MN15-L run on monoclinic Cd₃ZnS₃Te (space group Pm, monoclinic) finished: average electron effective mass = 0.16 m₀
mBEEF run on trigonal Ga₂Al₄P₃As₃ (space group P3m1, trigonal) finished: average electron effective mass = 0.32 m₀